{"formula": "Ga2SnO4", "sg": "Ama2", "xc": "r2SCAN meta-GGA", "bulk modulus [GPa]": 61}
{"formula": "Ho3N2Se", "sg": "P63/mmc", "xc": "r2SCAN meta-GGA", "bulk modulus [GPa]": 139}
{"formula": "LaPd5", "sg": "P6/mmm", "xc": "r2SCAN meta-GGA", "bulk modulus [GPa]": 140}
{"formula": "Mn2V3O8", "sg": "C2/m", "xc": "r2SCAN+U", "bulk modulus [GPa]": 149}
{"formula": "SrGe2O5", "sg": "Cmce", "xc": "r2SCAN meta-GGA", "bulk modulus [GPa]": 123}
{"formula": "Pd5InAl2", "sg": "I4/mmm", "xc": "r2SCAN meta-GGA", "bulk modulus [GPa]": 159}
{"formula": "CsAg2NbSe4", "sg": "Ama2", "xc": "r2SCAN+rVV10", "bulk modulus [GPa]": 20}
{"formula": "Mg2Au6Ga", "sg": "P42/mnm", "xc": "r2SCAN meta-GGA", "bulk modulus [GPa]": 119}
{"formula": "Ca4GdSe5", "sg": "I4/m", "xc": "r2SCAN meta-GGA", "bulk modulus [GPa]": 57}
{"formula": "Sc3MgN", "sg": "Pm-3m", "xc": "r2SCAN meta-GGA", "bulk modulus [GPa]": 96}
{"formula": "Li2MgH4", "sg": "Pbam", "xc": "r2SCAN+rVV10", "bulk modulus [GPa]": 37}
{"formula": "zinc-blende germanium carbide", "sg": "F-43m", "xc": "r2SCAN meta-GGA", "bulk modulus [GPa]": 190}